Calculated properties

r²SCAN gives Ti$_{2}$ZnN (No. 194) (ε$_{biax}$ = +1% in the (0001) plane) a volume of 13 Å³/atom. GLLB-SC gives SnBi$_{4}$S$_{7}$ (No. 8) a hole mass (harmonic mean over directions) of 0.543 m_e. LDA predicts that WS$_{2}$ (No. 166) has a density of states within about 0.2 eV of the Fermi level of 0.393 states/eV per atom and a mean Fermi velocity of 4.596 10⁵ m/s. r²SCAN predicts that Ga$_{4}$B$_{3}$N$_{6}$P (No. 160) has a density of 5.080 g/cm³, a mean distance to the nearest neighbour of 1.736 Å, a lattice constant a of 3.039 Å, a lattice constant c of 52.29 Å and a mean distance from the Ga site to its first shell of neighbours of 1.910 Å.